Simulation summary

formula & case & method & remark & result \\
\hline
the aqueous cleavage of the Si-O bond of Si(CH3)3-OSi(OH)3 (a cluster model of a silylated oxide or low-k film) by HF with H3O⁺ & 3 further explicit waters, etchant at 1 mol/L, its parts already together, direct path with no adduct & ωB97M-V/SMD//B3LYP-D4 & this method missed its lab check; the change with temperature is unreliable & overall free-energy barrier ΔG‡ (80 °C, largest climb from the reactants or any earlier minimum) 101.7 kJ mol⁻¹; log10 of the Eyring rate constant per bond (s⁻¹) at 80 °C and 1 M preassociated etchant -2.2 \\
aqueous oxidation of the Si-H bond of Si(SiH3)3-H (a cluster model of silicon) by H2O2 with HF & 3 extra explicit H2O, preassociated etchant at 1 mol/L, concerted oxidation & ωB97M-V/SMD//B3LYP-D4 & this method missed its lab check; the change with temperature is unreliable; B3LYP-D4 and ωB97M-V disagree, so the saddle may be misplaced; probably too high, as this functional overestimates saddles with a long O-O bond & overall free-energy barrier ΔG‡ (80 °C, largest climb from the reactants or any earlier minimum) 173.1 kJ mol⁻¹; log10 of the Eyring rate constant per bond (s⁻¹) at 80 °C and 1 M preassociated etchant -12.7 \\
Si–N bond cleavage in the silicon nitride cluster model Si(NH$_{2}$)$_{3}$-N(SiH$_{3}$)$_{2}$ by HF with acetic acid in aqueous solution & 3 more waters included explicitly, 1 mol dm⁻³ etchant with its components already associated, proceeds associatively & ωB97M-V/SMD//B3LYP-D4 & this method missed its lab check; the change with temperature is unreliable; probably overstates the barrier, as another protonated group would leave first; another path, with a much lower barrier, may be taken instead; ωB97M-V's Si-N barriers are far below those from measured etch rates & largest free energy barrier at 80 °C measured from the reactants or any preceding on- or off-pathway minimum 83.4 kJ mol⁻¹; log10 of the Eyring rate constant per bond (s⁻¹) at 80 °C and 1 M preassociated etchant 0.5 \\
H$_{2}$SO$_{4}$-mediated Ga–As bond scission in the GaAs model cluster Ga(OH)$_{2}$(H$_{2}$O)-AsH$_{2}$ in water & 3 extra explicit H2O, [preassociated etchant] = 1 M, via initial coordination of the entering group to the metal & ωB97M-V/SMD//B3LYP-D4 & this method missed its lab check; the change with temperature is unreliable; the metal has fewer neighbors than in many solids, so may react far more easily than its film; the metal may hold too few waters; ωB97M-V's barriers on metals are below measured ones & largest free energy barrier at 80 °C measured from the reactants or any preceding on- or off-pathway minimum 72.1 kJ mol⁻¹; log10 of the Eyring rate constant per bond (s⁻¹) at 80 °C and 1 M preassociated etchant 2.2; largest free energy barrier at 160 °C measured from the reactants or any preceding on- or off-pathway minimum 73.3 kJ mol⁻¹; log10 of the Eyring rate constant per bond (s⁻¹) at 160 °C and 1 M preassociated etchant 4.1 \\
aqueous oxidation of the Ge-H bond of GeH(GeH3)2-H (a cluster model of germanium) by H2O2 with F⁻ & 3 extra explicit H2O, preassociated etchant at 1 mol/L, concerted oxidation & ωB97M-V/SMD//B3LYP-D4 & this method missed its lab check; the change with temperature is unreliable; B3LYP-D4 and ωB97M-V disagree, so the saddle may be misplaced; probably too high, as this functional overestimates saddles with a long O-O bond; ωB97M-V's barriers for Ge and SiGe are far above those from measured etch rates & overall free-energy barrier ΔG‡ (80 °C, largest climb from the reactants or any earlier minimum) 169.6 kJ mol⁻¹; log10 of the Eyring rate constant per bond (s⁻¹) at 80 °C and 1 M preassociated etchant -12.2 \\
the aqueous cleavage of the Ti-O bond of Ti(OH)3-OTi(OH)3 (a cluster model of TiO2) by HO2⁻ (keeping its O-O bond) & 3 further explicit waters, etchant at 1 mol/L, a path on which the metal first binds the new group & ωB97M-V/SMD//B3LYP-D4 & this method missed its lab check; the change with temperature is unreliable; the metal has fewer neighbors than in many solids, so may react far more easily than its film; the metal may hold too few waters; ωB97M-V's barriers on metals are below measured ones; forms with a further bridge, which can be much lower, were left out & overall free-energy barrier ΔG‡ (80 °C, largest climb from the reactants or any earlier minimum) 46.7 kJ mol⁻¹; log10 of the pseudo-first-order Eyring rate constant per bond in s⁻¹ at 80 °C and 1 mol/L etchant 6.0 \\
Si-O bond-breaking step in wet etching of low-k SiCOH (modeled by the Si(CH$_{3}$)(OH)$_{2}$-OH cluster) by H$_{3}$PO$_{4}$ in water & 3 additional explicit water molecules, 1 M etchant, associative mechanism & ωB97M-V/SMD//B3LYP-D4 & this method missed its lab check; the change with temperature is unreliable & overall free-energy barrier ΔG‡ (80 °C, largest climb from the reactants or any earlier minimum) 86.6 kJ mol⁻¹; log10 of the pseudo-first-order Eyring rate constant per bond in s⁻¹ at 80 °C and 1 mol/L etchant 0.1; overall free-energy barrier ΔG‡ (160 °C, largest climb from the reactants or any earlier minimum) 103.6 kJ mol⁻¹; log10 of the pseudo-first-order Eyring rate constant per bond in s⁻¹ at 160 °C and 1 mol/L etchant 0.5 \\
Si–Si bond scission by OH⁻ in water for the silicon model cluster SiH(SiH$_{3}$)(OH)–SiH$_{3}$ & 3 additional explicit water molecules, 1 M etchant, associative mechanism & ωB97M-V/SMD//B3LYP-D4 & this method missed its lab check; the change with temperature is unreliable & overall free-energy barrier ΔG‡ (80 °C, largest climb from the reactants or any earlier minimum) 51.0 kJ mol⁻¹; log10 of the pseudo-first-order Eyring rate constant per bond in s⁻¹ at 80 °C and 1 mol/L etchant 5.3 \\
wet-chemical oxidation by aqueous HO$_{2}$⁻ of the Ge-H bond in GeH(GeH$_{3}$)$_{2}$-H (cluster model for germanium) & oxidation by a one-step mechanism, 1 mol dm⁻³ etchant, 3 explicit water molecules added & ωB97M-V/SMD//B3LYP-D4 & this method missed its lab check; the change with temperature is unreliable; B3LYP-D4 and ωB97M-V disagree, so the saddle may be misplaced; probably too high, as this functional overestimates saddles with a long O-O bond; ωB97M-V's barriers for Ge and SiGe are far above those from measured etch rates & overall free-energy barrier ΔG‡ (80 °C, largest climb from the reactants or any earlier minimum) 142.6 kJ mol⁻¹; log10 of the pseudo-first-order Eyring rate constant per bond in s⁻¹ at 80 °C and 1 mol/L etchant -8.2 \\
the aqueous cleavage of the Si-Si bond of SiH2-SiH2 in the ring SiH2(SiH2)5 (a cluster model of amorphous silicon) by water & 3 further explicit waters, in pure water, associative path & ωB97M-V/SMD//B3LYP-D4 & this method missed its lab check; the change with temperature is unreliable & overall free-energy barrier ΔG‡ (80 °C, largest climb from the reactants or any earlier minimum) 139.4 kJ mol⁻¹; decadic logarithm of the Eyring–Polanyi rate per bond in s⁻¹ at 80 °C in neat water -7.8; overall free-energy barrier ΔG‡ (160 °C, largest climb from the reactants or any earlier minimum) 153.1 kJ mol⁻¹; decadic logarithm of the Eyring–Polanyi rate per bond in s⁻¹ at 160 °C in neat water -5.5 \\
Ga-As bond breaking by OH⁻(aq) in GaAs modeled as a GaCl$_{2}$(H$_{2}$O)-AsH$_{2}$ cluster & reactants plus 3 explicit H2O, etchant conc. 1 M, hydrolysis route & ωB97M-V/SMD//B3LYP-D4 & this method missed its lab check; the change with temperature is unreliable; the metal has fewer neighbors than in many solids, so may react far more easily than its film; the metal may hold too few waters; ωB97M-V's barriers on metals are below measured ones & overall free-energy barrier ΔG‡ (80 °C, largest climb from the reactants or any earlier minimum) 108.2 kJ mol⁻¹; log10 of the pseudo-first-order Eyring rate constant per bond in s⁻¹ at 80 °C and 1 mol/L etchant -3.1 \\
aqueous Si-H bond oxidation with AcOOH as the oxidant in the Si(GeH$_{3}$)(SiH$_{3}$)$_{2}$-H cluster used to model SiGe & oxidation by a one-step mechanism, 1 mol dm⁻³ etchant, 3 explicit water molecules added & ωB97M-V/SMD//B3LYP-D4 & this method missed its lab check; the change with temperature is unreliable; B3LYP-D4 and ωB97M-V disagree, so the saddle may be misplaced; probably too high, as this functional overestimates saddles with a long O-O bond & overall free-energy barrier ΔG‡ (80 °C, largest climb from the reactants or any earlier minimum) 153.8 kJ mol⁻¹; log10 of the pseudo-first-order Eyring rate constant per bond in s⁻¹ at 80 °C and 1 mol/L etchant -9.9 \\
combined attack of HF(aq) and H$_{3}$O⁺(aq) that cleaves the Si–N bond in silicon nitride modeled as the cluster SiF$_{3}$-NH$_{2}$ & 3 more waters included explicitly, 1 mol dm⁻³ etchant with its components already associated, proceeds associatively & ωB97M-V/SMD//B3LYP-D4 & this method missed its lab check; the change with temperature is unreliable; ωB97M-V's Si-N barriers are far below those from measured etch rates & overall free-energy barrier ΔG‡ (80 °C, largest climb from the reactants or any earlier minimum) 72.8 kJ mol⁻¹; log10 of the Eyring rate constant per bond (s⁻¹) at 80 °C and 1 M preassociated etchant 2.1 \\
OH⁻-induced rupture of the Si–C bond of Si(OH)$_{3}$-CH$_{2}$CH$_{2}$SiH$_{3}$ (a molecular model of SiC or SiCO) in aqueous media & 3 additional explicit water molecules, 1 M etchant, associative mechanism & ωB97M-V/SMD//B3LYP-D4 & this method missed its lab check; the change with temperature is unreliable & overall free-energy barrier ΔG‡ (80 °C, largest climb from the reactants or any earlier minimum) 146.1 kJ mol⁻¹; log10 of the pseudo-first-order Eyring rate constant per bond in s⁻¹ at 80 °C and 1 mol/L etchant -8.7 \\
aqueous cleavage of the Hf-O bond of Hf(OH)3-OAl(OH)2(H2O) (a cluster model of doped or mixed HfO2) by H2O2 (keeping its O-O bond) & with 3 extra explicit water molecules and 1 M etchant, route where the new group first attaches to the metal & ωB97M-V/SMD//B3LYP-D4 & this method missed its lab check; the change with temperature is unreliable; the metal has fewer neighbors than in many solids, so may react far more easily than its film; the metal may hold too few waters; ωB97M-V's barriers on metals are below measured ones; forms with a further bridge, which can be much lower, were left out & overall free-energy barrier ΔG‡ (80 °C, largest climb from the reactants or any earlier minimum) 50.8 kJ mol⁻¹; log10 of the pseudo-first-order Eyring rate constant per bond in s⁻¹ at 80 °C and 1 mol/L etchant 5.4 \\
aqueous cleavage of the Si-Ge bond of Si(OSiH3)(GeH3)2-GeH3 (a cluster model of SiGe under its native oxide) by water & in neat water with 3 additional explicit waters, direct route without adduct formation & ωB97M-V/SMD//B3LYP-D4 & this method missed its lab check; the change with temperature is unreliable; ωB97M-V's barriers for Ge and SiGe are far above those from measured etch rates & overall free-energy barrier ΔG‡ (80 °C, largest climb from the reactants or any earlier minimum) 95.2 kJ mol⁻¹; decadic logarithm of the Eyring–Polanyi rate per bond in s⁻¹ at 80 °C in neat water -1.2; overall free-energy barrier ΔG‡ (160 °C, largest climb from the reactants or any earlier minimum) 108.3 kJ mol⁻¹; decadic logarithm of the Eyring–Polanyi rate per bond in s⁻¹ at 160 °C in neat water -0.1 \\